Computed values

| crystal | system | theory | remark | result |
|---|---|---|---|---|
| free-standing ZrO2 slab (parent phase: cubic Fm-3m, orientation: (100), cation layers: 6) | with 2 H2O taken up on each face per 26 Å² cell | r2SCAN+rVV10 | not checked against measurements; the film left that phase as it relaxed, and what it became depends on the search; sensitive to the arrangement of H | change from the bulk in the spacing between cation layers 1 and 2 (counted from the face with the higher vacuum level) 0.4 %; change from the bulk in the spacing between cation layers 2 and 3 (counted from the face with the higher vacuum level) 0.3 %; change from the bulk in the spacing between cation layers 3 and 4 (counted from the face with the higher vacuum level) 0.6 %; change from the bulk in the spacing between cation layers 4 and 5 (counted from the face with the higher vacuum level) 0.3 %; change from the bulk in the spacing between cation layers 5 and 6 (counted from the face with the higher vacuum level) 0.4 % |
| M-phase (P21/c) Hf0.5Zr0.5O2 (-111) film with 5 layers of metal ions and vacuum on both sides | Hf and Zr in alternate planes, with 4 × (O replaced by NH) on each face per 44 Å² cell | r2SCAN+rVV10 | not checked against measurements | change from the bulk in the spacing between cation layers 1 and 2 (counted from the surface, mean of both faces) -0.6 %; change from the bulk in the spacing between cation layers 2 and 3 (counted from the surface, mean of both faces) 0.3 % |